1. amorphous InGaZnO4 (cooled at 3 K/ps), O atom (neighbours Ga at 1.82 Å (which has 4 O), Zn at 1.89 Å (3 O), In at 2.23 Å (6 O); 2.67 Å from the defect) at an O vacancy (charge 0; the missing O was bonded to 1 Ga and 2 Zn; nearest metals Zn at 1.5 Å, Ga at 1.7 Å, Zn at 1.9 Å, Zn at 3.2 Å and Zn at 3.5 Å): LAK on r2SCAN geometries (remark: such values missed their lab check; a learned potential made the glass) quadrupole coupling C_Q of ¹⁷O 4.79 MHz, field-gradient asymmetry η 0.52